aqueous [Zn(HCO3)(OH)(H2O)3] (trigonal bipyramidal, singlet, ligand bound by 1 O, protonated at O; ligand, in any protonation state: carbonate) was studied in ωB97M-V/SMD//B3LYP-D4 with no outer waters, where its Wiberg bond order from Zn to the ligand's O equals 0.15, its Wiberg bond order from Zn to hydroxide equals 0.25, its lowest Wiberg bond order from Zn to water equals 0.08 and its highest Wiberg bond order from Zn to water equals 0.11.
Within binary-encounter-Bethe (BEB) theory on Hartree-Fock orbitals with an ωB97M-V threshold, gaseous RuBr2(CO)2 (name: dibromodicarbonylruthenium) (remark: not checked against measurements; Hartree-Fock's electronic state may differ from DFT's) is found to have a total electron-impact ionization cross section at 10 eV of 0.235 Å², a total electron-impact ionization cross section at 12 eV of 1.13 Å², a total electron-impact ionization cross section at 15 eV of 3.30 Å², a total electron-impact ionization cross section at 20 eV of 6.78 Å², a total electron-impact ionization cross section at 30 eV of 11.9 Å² and a total electron-impact ionization cross section at 50 eV of 16.1 Å².
Within transition-state theory on rev-vdW-DF2//r2SCAN+rVV10, the reaction O-H* + SiH3(NEt2) → O-SiH3* + HNEt2 (first ligand exchange) on non-crystalline SiO2 with 4.1 surface OH per nm² (1.45 nm² cell) (remark: r2SCAN+rVV10 missed its lab check on barriers; one patch of a glass that a learned potential made; the products lie above the transition state) is found to have a log10 of the rate constant of crossing the barrier in s⁻¹ (from an intermediate, 100 °C) of 6.1, a log10 of the rate constant of crossing the barrier in s⁻¹ (from an intermediate, 200 °C) of 7.3, a log10 of the rate constant of crossing the barrier in s⁻¹ (from an intermediate, 300 °C) of 8.2 and a log10 of the rate constant of crossing the barrier in s⁻¹ (from an intermediate, 400 °C) of 8.7.
Within transition-state theory on r2SCAN+rVV10, the reaction CoCp2 → Co(C5H5)* + C5H5* (CoCp2 = bis(cyclopentadienyl)cobalt) at a full inhibitor layer of aniline (bound by aniline → C6H6N* + ½ H2; 5.4 per nm²), less one molecule per cell, on bare Cu(111) surface (1.48 nm² cell, gas at 10 Pa) (remark: not checked against measurements; a surface atom is drawn up, over an unknown barrier; from a constrained structure, not a true saddle; the final products' energy is unknown; with estimated vibrations) is found to have a log10 of the net rate per site in s⁻¹, ignoring competing reactions (150 °C) of -36.7, a log10 of the net rate per site in s⁻¹, ignoring competing reactions (250 °C) of -29.7 and a log10 of the net rate per site in s⁻¹, ignoring competing reactions (350 °C) of -24.9.
Cu replacing Zr in baddeleyite (zirconium(IV) oxide) (charge -2, spin 1/2, about C1 symmetry, nucleus: O with 1 Cu at 1.94 Å and 2 Zr at 2.01 to 2.11 Å, 1.94 Å from the atom with the most spin) was studied in hybrid DFT (HSE06), where its principal ¹⁷O hyperfine value (smallest in size) equals -33.5 MHz, its principal ¹⁷O hyperfine value (middle in size) equals -34.0 MHz, its principal ¹⁷O hyperfine value (largest in size) equals -67.7 MHz and its core-polarization part of the isotropic ¹⁷O hyperfine coupling equals 8.65 MHz.
Within harmonic transition-state theory on optB88-vdW//rev-vdW-DF2, surface decomposition of CCHC* to CCC* + H* on the Al termination of Al3Ti(110) (remark: the same calculation in rev-vdW-DF2 missed its lab check on barriers) is found to have a log10 of the forward rate constant in s⁻¹ (200 °C) of -0.9, a log10 of the forward rate constant in s⁻¹ (300 °C) of 1.5, a log10 of the forward rate constant in s⁻¹ (400 °C) of 3.3 and a log10 of the backward rate constant in s⁻¹ (300 °C, per site at unit coverages) of -0.1.
Within r2SCAN+rVV10, the reaction [C2H5O]* + HfCl4 → Cl* + [C2H5O]HfCl3 at a full inhibitor layer of ethanol (bound by EtOH → C2H5O* + ½ H2; 5.4 per nm²), less one molecule per cell, on bare Co(0001) surface (1.47 nm² cell) (remark: not checked against measurements; the reference layer relaxed to a lower form; the top may be a constrained point on the way into the layer) is found to have a transition-state energy (relative to the separated reactants) of -0.07 eV.
Within LAK on r2SCAN geometries, an O atom (bonded to 2 In, 1 Ga and 1 Zn; to 2 In and 1 Zn without the defect; 3.60 Å from the defect) at interstitial H (charge -1; as a hydroxyl; nearest metals In at 2.3 Å, In at 2.5 Å, Zn at 2.5 Å, In at 2.6 Å and In at 2.8 Å) in a-In–Ga–Zn–O with cation ratio In:Ga:Zn = 4:2:3 (remark: such values missed their lab check; a learned potential made the glass; metals trap two of the electrons, and in HSE06 such forms are almost never as stable as charge +1) is found to have a quadrupole coupling C_Q of ¹⁷O of 1.89 MHz.
lithium metaniobate (R3c) (LiNbO3-type structure, in shear on (0001) along [2-1-10], other stresses relaxed) was studied in DFT-PBEsol, where its true shear stress (at 15.8% shear strain) equals 6.86 GPa and its true shear stress (at 17.5% shear strain) equals 6.49 GPa.
Within vdW-DF2, BF3 on clean Ru(0001) (coverage 0.99 per nm², intact) (remark: the same calculation in r2SCAN+rVV10 missed its lab check) is found to have an adsorption energy (negative if bound) of -0.20 eV.
Within rev-vdW-DF2, dissociation of adsorbed SiHF into SiF* and H* on Si-terminated t-MoSi2(112) (tetragonal) (remark: this method missed its lab check; the surface itself rearranges) is found to have an activation barrier from the adsorbed reactant of 0.64 eV.
Within ωB97M-V/SMD//B3LYP-D4, the first intermediate in the aqueous cleavage of the Si-N bond of Si(OSiH3)2(NH2)-NHSiH3 (a cluster model of silicon oxynitride) by HF with H3O⁺ (3 further explicit waters, etchant at 1 mol/L, its parts already together, associative path; at this point: adduct) is found to have a Si-N Wiberg bond order (bond to the leaving group) of 0.74, an intrinsic atomic orbital charge on the central Si of 1.84 e, an intrinsic atomic orbital charge on the leaving N of -1.17 e and a Si-F Wiberg bond order (new bond) of 0.45.
Within rev-vdW-DF2, SiF2 on Si-terminated MnP-type RhSi(011), axes b < a < c is found to have a zero-point energy change on adsorption of 0.06 eV, a net Bader charge on the adsorbate of 0.39 e, a work function change on adsorption (one adsorbate per 1.58 nm²) of 0.21 eV and a highest harmonic wavenumber of the adsorbate of 842 cm-1.
Interstitial Zn in carbon (Fd-3m) (charge +2) was studied in DFT-PBEsol (remark: from a small supercell, whose images affect the defect strongly), where its on-site force constant of Zn (in any direction) equals 42.6 eV/Å².
the gas-phase reaction TiCl3(NEtMe) → TiHCl3 + MeN=CHMe was studied in transition-state theory on ωB97M(2)//PBE0-D3(BJ) (remark: not checked against measurements; the saddle lies below the separated products), where its log10 of the high-pressure rate constant in s⁻¹ (200 °C) equals -10.4, its log10 of the high-pressure rate constant in s⁻¹ (300 °C) equals -6.3 and its log10 of the high-pressure rate constant in s⁻¹ (400 °C) equals -3.4.
the gas-phase reaction ZnCl2(OH2) → ZnCl2 + H2O was studied in PBE0-D3(BJ) (remark: not checked against measurements), where its bond dissociation enthalpy at 298 K equals 52.6 kJ/mol and its reaction entropy at 298 K and 1 bar equals 104 J/(mol K).